clean (100) surface of Si0.5Ge0.5 with p(2×2) ordering of buckled dimers, reaction SiH4 → SiH3* + H*, in-plane cell area 1.22 nm²
functional: r²SCAN+rVV10
remark: one random arrangement of the alloy
Si-Ge distance at the transition state (a bond that the reaction forms): 2.81 Å
H-Si distance at the transition state (a bond that the reaction forms): 1.56 Å
Si-H distance at the transition state (a bond that the reaction breaks): 1.87 Å
lower bound on the transition state's imaginary frequency: 175 cm-1
zero-point correction to the transition-state energy (relative to the separated reactants): 0.01 eV

chlorine-passivated (2×1) reconstruction of the germanium (001) surface, outside the reaction site, reaction SiHCl3(g) → SiHCl2* + Cl* (dissociative adsorption) at the two atoms of one dimer (bare Ge and bare Ge), in-plane supercell area 2.56 nm²
functional: r²SCAN+rVV10
Si-Ge distance at the transition state (a bond that the reaction forms): 2.76 Å
Cl-Ge distance at the transition state (a bond that the reaction forms): 2.34 Å
Si-Cl distance at the transition state (a bond that the reaction breaks): 2.35 Å
lower bound on the transition state's imaginary frequency: 76 cm-1

otherwise H-terminated Si0.75Ge0.25(001)-(2×1), coherently strained to Si (−1.0% strain), reaction SiH2Cl2(g) → SiH2Cl* + Cl* (dissociative adsorption; SiH2Cl goes to the Ge atom and Cl to the Si atom) at the two atoms of one dimer (bare Si and bare Ge), in-plane supercell area 2.36 nm²
functional: r²SCAN+rVV10
remark: one random arrangement of the alloy
Si-Ge distance at the transition state (a bond that the reaction forms): 2.84 Å
Cl-Si distance at the transition state (a bond that the reaction forms): 2.33 Å
Si-Cl distance at the transition state (a bond that the reaction breaks): 2.22 Å
lower bound on the transition state's imaginary frequency: 63 cm-1